Computed values

Formula	System	Method	Remark	XPS chemical shift of Hf 4f7/2 from the substrate component [eV]
hydroxylated m-HfO₂(001) slab with 7.6 bridge-bonded OH per nm² of surface	surface Hf atom (bonded to 6 O, and to Cl of the adsorbate; 1.1 Å below the adsorbate-free surface's top heavy atom) beside intact adsorbed AlCl3, adsorbate coverage of 0.95 per nm²	PBEsol ΔSCF on r²SCAN+rVV10 geometries	its lab check passed, but had no case like this; at best metastable, as a reacted form is lower; less sure for a transition metal in a compound	0.40